compound	symmetry	theory	remark	result	measured
Cd2MnS3	Cm	DFT (r2SCAN)	-	computed least direct gap 1.86 eV	-
tetragonal LaAgOS	P4/nmm	r²SCANh	-	computed least direct gap 2.40 eV; density 6.50 g/cm³; energy above competing phases -17 meV/atom	density 6.3 g/cm³ (directly measured, not from X-ray cell, measured density)
N3Cl	Cmc21	hybrid DFT (HSE06)	-	computed least direct gap 3.93 eV	-
monoclinic K₂PdICl₄	P2₁/c	HSEsol	-	computed least direct gap 1.72 eV; density 3.18 g/cm³; energy above competing phases 63 meV/atom	-
cubic K₂LaNpO₆	Fm-3m	hybrid DFT (HSE06)	-	computed least direct gap 3.16 eV	-
triclinic Sr₂La₂MoO₈	P-1	DFT (r2SCAN)	-	computed least direct gap 2.52 eV	-
tetragonal Cs₂CuAuCl₆	I4/mmm	hybrid DFT (HSE06)	-	computed least direct gap 1.58 eV; density 3.97 g/cm³; energy above competing phases 20 meV/atom	-
NaV2O3	P1	r²SCAN+U	-	computed least direct gap 0.80 eV	-
GeH	I213	hybrid DFT (HSE06)	-	computed least direct gap 3.77 eV	-
tetragonal LaGaO₃	I4/mcm	hybrid DFT (HSE06)	-	computed least direct gap 5.05 eV	LaGaO3 (orthorhombic perovskite, Pnma): band gap 4.4 eV
RbTlBr3	Fm-3m	HSEsol	-	computed least direct gap 1.65 eV; computed band gap with spin-orbit coupling 0.80 eV; density 4.62 g/cm³; energy above competing phases 42 meV/atom	-
orthorhombic K₃GaAs₂	Ibam	hybrid DFT (HSE06)	-	computed least direct gap 1.28 eV	-
trigonal CrVS₃	P-31c	DFT (r2SCAN)	-	computed least direct gap 0.27 eV	-
TlCaF3	R3m	hybrid DFT (HSE06)	-	computed least direct gap 5.80 eV; density 5.49 g/cm³	-
tetragonal TlBr₂	I-42m	hybrid DFT (HSE06)	-	computed least direct gap 2.87 eV	-
monoclinic PbSO₃	P2₁/m	hybrid DFT (HSE06)	-	computed least direct gap 4.52 eV	-
rhombohedral HSi₂O₃Cl	R3	r²SCAN+rVV10	-	computed least direct gap 7.39 eV	-
monoclinic ordered ZrI₀.₅Br₁.₅	Pm	hybrid DFT (HSE06)	-	computed least direct gap 0.64 eV	-
monoclinic LiSrGaN₂	P2₁/c	HSEsol	-	computed least direct gap 3.21 eV; density 5.04 g/cm³; energy above competing phases 10 meV/atom	LiSrGaN2 (monoclinic): density 4.914 g/cm³ (173 K, calculated from X-ray cell)
Sr2LaNbO6	R3	r²SCANh	-	computed least direct gap 5.20 eV; density 5.42 g/cm³; energy above competing phases 25 meV/atom	-
orthorhombic K₂MgBeP₂	Ibam	hybrid DFT (HSE06)	-	computed least direct gap 2.46 eV	-
monoclinic Na₂C₂O₄(CO₃)	P2₁/m	DFT (r2SCAN)	-	computed least direct gap 4.02 eV	-
tetragonal ErBi₂O₄Br	P4/mmm	hybrid DFT (HSE06)	4f levels left out	computed least direct gap 2.81 eV	-
B1 NaCl	-	hybrid DFT (HSE06)	-	computed least direct gap 6.56 eV	band gap 8.5 eV (rock-salt, approximate)